First-principles data

formula	system	method	remark	resonance frequency for phonon scattering [THz]
4H-SiC	platinum-on-silicon substitution (Pt_Si), 4H polytype, hexagonal (h) Si site, charge +2	HSE06 (partly with r2SCAN force constants) + T-matrix	not checked against measurements; the defect's scattering is probably a little low; a weak resonance can come from the cell's size; from a small supercell, whose images affect the defect strongly	3.3